crystal	symmetry	method	remark	net magnetization [μB per atom]
D1a Ni$_4$W	-	DFT (PBE)	-	0.00
Li2FeAlO4	Pmn21	r2SCAN meta-GGA	-	0.00
Li2CrCl4	Imma	r2SCAN+U	-	0.00
ordered Hf$_{0.5}$Zr$_{0.5}$Ge$_2$	Amm2, #38	r2SCAN meta-GGA	-	0.00
Fr2ThCdPo4	C2	r2SCAN+rVV10	-	0.00
Al$_3$Tm$_5$	I4/mcm, #140	r2SCAN meta-GGA	4f moments left out	0.00
P$_2$O$_2$Br$_8$	P$\bar{1}$, #2	r2SCAN+rVV10	-	0.00
Ga$_2$Ni$_3$Se$_2$	R$\bar{3}$m, #166	r2SCAN meta-GGA	the magnetic order is undecided	0.00
BiMn$_2$Sb	P$\bar{3}$m1, #164	r2SCAN+rVV10	-	1.89
Ba4CrOsTc2O12	P4/mmm	r2SCAN+U	-	0.00
Cs5AuSe2	Imm2	HSE06 hybrid DFT	-	0.00
Mn$_4$Cu$_3$LaO$_{12}$	P$\bar{1}$, #2	r2SCAN meta-GGA	-	0.50
Cs2NaTaS4	C2/c	r2SCAN meta-GGA	-	0.00
Ti$_2$Hf$_2$SbAs	P4mm, #99	r2SCAN meta-GGA	-	0.00
Y2Ni2Sn	Immm	r2SCAN meta-GGA	-	0.00
AuNaF$_4$	I4/mcm, #140	DFT (PBE)	-	0.00
Al$_2$Cu$_5$B$_3$S$_{10}$	C2, #5	DFT (PBE)	-	0.00
Ga$_3$CuRh$_4$	Im$\bar{3}$m, #229	r2SCAN meta-GGA	-	0.00
Cs3Cr2Cl9	R3m	r2SCAN meta-GGA	-	0.00
Ni$_2$F$_7$	Imma, #74	r2SCAN+U	-	0.11
BiAgCs$_2$Br$_6$	Fm$\bar{3}$m, #225	r2SCAN meta-GGA	-	0.00
FeMn	Pm$\bar{3}$m, #221	r2SCAN meta-GGA	-	0.00
SnNi$_2$ScLu	Pmmn, #59	r2SCAN meta-GGA	-	0.00
Fe$_2$LuCP	Cmcm, #63	r2SCAN meta-GGA	-	0.00